Calculated properties

| formula | space group | case | functional | remark | result |
|---|---|---|---|---|---|
| Hf₅CN₄ | R-3m, #166 | -2% uniaxial strain along [0001] | SevenNet-l3i5 (machine-learned potential) | - | E_strained − E_unstrained 4.276 meV/atom; tension-positive uniaxial stress -5.737 GPa |
| Fe5Pt2Ni3 | P4/mmm | -1% biaxial strain in the (001) plane | PBEsol | - | net spin moment 1.6 Bohr magnetons per atom |
| Al₂B₂N₃Sb | Amm2, #38 | at 4 GPa | r2SCAN | - | near-Fermi-level density of states (DOS, window half-width ≈ 0.2 eV) 0.158 states/eV per atom |
| BiYCaBaO₆ | F-43m, #216 | - | vdW-DF | doubtful | harmonic mean of the directional hole effective masses 1.421 m₀ |
| NiPt | R-3m, #166 | - | WC | - | atomic volume 13 Å^3/atom |
| Pt₃NbS₆Se₂ | P2/m, #10 | - | PBE+D3(BJ) | - | atomic volume 19 Å^3/atom |
| Cs2FeGe2O6 | C2221 | - | PBE+U | - | formation energy -2.1 eV/atom |
| Mo₃Nb₂HfN₆ | P3m1, #156 | - | LAK | - | near-Fermi-level density of states (DOS, window half-width ≈ 0.4 eV) 0.469 states/eV per atom |